With r²SCAN ΔSCF, we obtain for Ni on Ga's site in beta-Ga2O3 (C2/m) (charge +1, on the Ga site with 6 O at 1.94 to 2.07 Å, atom: O with 2 Ga at 1.88 to 1.99 Å and 1 Ni at 1.89 Å, 1.9 Å from the defect) (remark: such values missed their lab check) an initial-state part of the O 1s shift (relative to the same site in the perfect crystal) of 1.12 eV. With r²SCAN ΔSCF on r²SCAN+rVV10 geometries, we obtain for an O atom (in CHO2; bonded to C, and to La of the surface; accepting 3 H bonds from O) of reacted HCOOH (split into CHO2 (on La) and H (on O)) on (0001)-oriented hexagonal La₂O₃ with a hydroxylated surface carrying 10.0 OH sites per nm² (surface coverage 0.83 nm⁻²) (remark: its lab check passed, but had no case like this; one of several forms of this termination; the surface is metastable, as it has a lower form; the substrate's O line converged slowly; other products may be lower) an initial-state part of the O 1s shift (relative to the substrate's own line) of 1.50 eV. Calculations on an O atom (in BrHOSb; bonded to H and Sb; accepting an H bond from O, donating an H bond to O) of the adsorbed product of the step O-SbBr2* + H2O → O-SbBr(OH)* + HBr (earlier: SbBr3 binds at O-H and loses Br as HBr) on α-cristobalite SiO2(101) with 4.9 single silanols per nm² (coverage 0.61 per nm²) with r²SCAN ΔSCF on r²SCAN+rVV10 geometries (remark: its lab check passed, but had no case like this; the product may have lower forms) yield an initial-state part of the O 1s shift (relative to the substrate's own line) of 0.26 eV. With r²SCAN ΔSCF on r²SCAN+rVV10 geometries, we obtain for an O atom (bonded to H and O; donating an H bond to O) of intact adsorbed H2O2 on hydroxylated (1̄11) surface of monoclinic ZrO₂ with 4.5 bridging OH groups per nm² (surface coverage 0.75 nm⁻²) (remark: not checked against measurements; at best metastable, as a reacted form is lower; a bond of the surface opens) an initial-state part of the O 1s shift (relative to O bonded to H and O in gaseous H2O2) of -0.65 eV. With PBEsol ΔSCF on HSE06 geometries, we obtain for an O atom (bonded to 2 Si at 1.61 to 1.62 Å with an angle of 150°; 2.3 Å from the defect's centre; 6.5 Å into the amorphous SiO2 from the other interface) at an O vacancy (charge +1; spin moment 1 μB; 5.9 Å into the amorphous SiO2 from the interface) in a stack of amorphous Al2O3 on amorphous SiO2 (remark: atoms' shifts narrowly missed their lab check; one small model of the interface) an initial-state part of the O 1s shift (relative to the same atom without the defect) of 0.97 eV and a final-state (screening) part of the O 1s shift (relative to the same atom without the defect) of -0.27 eV. Calculations on an O atom (bonded to Mo, and to In of the surface; one of 2 alike) of intact adsorbed MoO2Cl2 on bare InP(110) (coverage 0.68 per nm²) with r²SCAN ΔSCF on r²SCAN+rVV10 geometries (remark: not checked against measurements) yield an initial-state part of the O 1s shift (relative to O bonded to Mo in gaseous MoO2Cl2) of -0.21 eV. Calculations on a surface O atom (bonded to H, and to C of the adsorbate; donating an H bond to F; 2.4 Å above the adsorbate-free surface's top heavy atom) beside reacted CF2 (split into CHFO (with OH from the slab, with no bond to the surface) and F (on Mg)) on hydroxylated MgO(111) substrate with 13.1 × 10¹⁴ bridging OH groups/cm² (surface coverage 1.09 nm⁻²) with r²SCAN ΔSCF on r²SCAN+rVV10 geometries (remark: its lab check passed, but had no case like this; other products may be lower) yield an initial-state part of the O 1s shift (relative to the substrate's own line) of 4.58 eV. Calculations on an O atom (bonded to C, and to 2 Cu of the surface) of intact adsorbed Mo(CO)6 on clean Cu₂O(111) slab (surface coverage 0.81 nm⁻²) with r²SCAN ΔSCF on r²SCAN+rVV10 geometries (remark: its lab check passed, but had no case like this; another termination may be more stable; the surface is metastable, as it has a lower form; partly dissociated, with a bond stretched by over 18%; includes a rearrangement of the slab; a bond of the surface opens) yield an initial-state part of the O 1s shift (relative to the substrate's own line) of 0.11 eV. Calculations on an O atom (bonded to 4 Hf at 2.17 to 2.22 Å; 3.2 Å from the defect's centre; 2.6 Å into the monoclinic HfO2 from the interface) at an O vacancy (charge +1; spin moment 1 μB; 0.8 Å into the monoclinic HfO2 from the interface) in a stack of monoclinic HfO2(001) on amorphous SiO2 with PBEsol ΔSCF on HSE06 geometries (remark: atoms' shifts narrowly missed their lab check; one small model of the interface) yield an initial-state part of the O 1s shift (relative to the same atom without the defect) of 0.39 eV and a final-state (screening) part of the O 1s shift (relative to the same atom without the defect) of -0.02 eV.